DFT results

Calculations on O₅VW (space group Amm2) with HSE06 yield a theoretical energy band gap of 0.00 eV.